Calculated properties

PET-OMAD-S (machine-learned potential) gives Hf2Rh3Zn3 in P4mm a formation energy of -0.55 eV atom⁻¹.